Computed values

formula  theory  interfacial separation [angstrom]
Au(001) on a Li$_3$PO$_4$(010) substrate  r²SCAN+rVV10  2.61